Formula; Case; Theory; Distance from the W atom to its nearest neighbour, O (charge -1) [Å]; Displacement of the W atom from the lattice site (charge -1) [Å]; Distance from the W atom to its nearest neighbour, O (charge -3) [Å]; Displacement of the W atom from the lattice site (charge -3) [Å]; Distance from the W atom to its nearest neighbour, O (charge -4) [Å]; Displacement of the W atom from the lattice site (charge -4) [Å]
zircon-type HfO4Si; W_Si; DFT (r2SCAN); 1.92; 0.00; 1.84; 0.38; 1.88; 0.46